Cs₆Fe₂O₅ [C2/m] was studied in r²SCAN, where its calculated smallest valence-to-conduction band separation at the same k-point equals 2.04 eV.
Within HSE, PbLuCuSe₃ [Cmcm] is found to have a calculated smallest valence-to-conduction band separation at the same k-point of 2.13 eV.
Within r²SCAN, O1-NiO₂ is found to have a calculated smallest valence-to-conduction band separation at the same k-point of 1.66 eV.
Within HSE, BaPdTe [P2₁3] is found to have a calculated smallest valence-to-conduction band separation at the same k-point of 1.47 eV.
LiPbOBr [Pnma] was studied in r²SCAN+rVV10, where its calculated smallest valence-to-conduction band separation at the same k-point equals 2.77 eV.
SbAs₂Se₃Cl₃ [P31m] was studied in HSE, where its calculated smallest valence-to-conduction band separation at the same k-point equals 2.68 eV.
Within GGA-PBE, Cr₂PSe₃Cl₃ [Cc] is found to have a calculated smallest valence-to-conduction band separation at the same k-point of 1.05 eV.
KVF3 [P63/m] was studied in GGA-PBE, where its calculated smallest valence-to-conduction band separation at the same k-point equals 1.43 eV.
Within GGA-PBE, KMg₄Sb₃ [P4/mmm] is found to have a calculated smallest valence-to-conduction band separation at the same k-point of 1.08 eV.
NaFe4S4 [Cmmm] was studied in HSE, where its calculated smallest valence-to-conduction band separation at the same k-point equals 0.83 eV.
RbAuS₂ [P4/mbm] was studied in HSE, where its calculated smallest valence-to-conduction band separation at the same k-point equals 2.57 eV.
Within HSE, Cs2SrCaBr6 [P21/c] is found to have a calculated smallest valence-to-conduction band separation at the same k-point of 5.88 eV.